{"compound": "Cd2 O6 Sb1 Tm1", "space_group": "R3", "method": "r2SCAN shifted to the HSE06 gap", "long-wavelength refractive index": 1.97, "clamped-ion dielectric permittivity ε(∞)": 3.87, "refractive index at 589 nm": 2.01, "double refraction at long wavelengths": 0.040, "birefringence at a wavelength of 589 nm": 0.043, "Vd": 33}
{"compound": "RaMnPoO6", "space_group": "P312", "method": "r2SCAN shifted to the HSE06 gap", "long-wavelength refractive index": 2.10, "clamped-ion dielectric permittivity ε(∞)": 4.41, "refractive index at 589 nm": 2.19, "double refraction at long wavelengths": 0.156, "birefringence at a wavelength of 589 nm": 0.197, "Vd": 14}